hydroxylated α-Al2O3(0001), with 15.3 bridging OH per nm², Al atom (bonded to 3 Cl, and to O of the surface) of intact adsorbed AlCl3, coverage 0.73 per nm²
functional: r²SCAN ΔSCF on r²SCAN+rVV10 geometries
remark: its lab check passed, but had no case like this; its calibration, in a metal, may not carry over
Al 2p3/2 binding energy (referenced to the vacuum level of the adsorbate-free surface, calibrated to one measured line): 79.63 eV